DFT results

With MS0, we obtain for a neutral Zn vacancy (site 2 of 2) in MgHgZn2Te4 in R3m (32-atom cell, from the pure elements) (remark: doubtful: it includes the strain energy of another functional's geometry) an E$_f$ of 2.34 eV. Calculations on a neutral missing Y atom in Y$_3$PdZn$_3$Ge$_2$ in P31m (54-site supercell, all Δμ = 0 relative to the elemental phases) with r2SCAN+rVV10 yield an E$_f$ of 3.88 eV. Calculations on a neutral Ta-on-Cr antisite in TaMo2CrN2 in P4mm (24-atom cell, from the pure elements) with OFR2 (remark: doubtful: it includes the strain energy of another functional's geometry) yield an E$_f$ of -1.55 eV. With MACE-MPA-0 (machine-learned potential), we obtain for a neutral Al-on-P antisite (next to 4 Al) in In$_2$Al$_3$P$_2$As$_3$ in Imm2 (30-site supercell, all Δμ = 0 relative to the elemental phases) an E$_f$ of 2.66 eV.